{"compound": "AgSnCl3", "space_group": "R-3", "method": "PBEsol", "formation energy [eV per atom]": -0.79}